First-principles data

WTa2Mo6 (P-31m) | PET-OMat-S (machine-learned potential) | formation energy from the elements: -0.08 eV atom⁻¹
Sc2HfRu2 (P-3m1) | PBEsol | formation energy from the elements: -0.37 eV atom⁻¹
In2Al5As7 (R3m) | PET-MAD-S 1.6 (machine-learned potential) | formation energy from the elements: -0.53 eV atom⁻¹
BeCd2Te3 (Cc) | PBEsol | formation energy from the elements: -0.35 eV atom⁻¹